Simulation summary

Within r²SCAN, Ag₅Li₃P₈Si₄ [I4̄c2] is found to have a volume of 18.5 Å³/atom. Within r²SCAN+rVV10, ordered Mg₀.₅Cd₀.₅I₂ [P3̄m1] is found to have a volume of 35.1 Å³/atom.